When an O atom (neighbours Ga at 1.83 Å (which has 5 O), In at 2.11 Å (5 O), In at 2.20 Å (6 O)) in a-InGaZnO4 obtained at a quenching rate of 3 K ps⁻¹ (defect-free, quenched sample 1, 1 eV broadening, energy scale calibrated to ZnO's measured peak) is calculated with r2SCAN with a full core hole (remark: not checked against measurements; a learned potential made the glass), the O K-edge absorption cross section at the 1st of 2 peaks is 0.90 Mb and the absolute height of the 2nd of 2 peaks in the oxygen K-edge absorption spectrum is 1.09 Mb.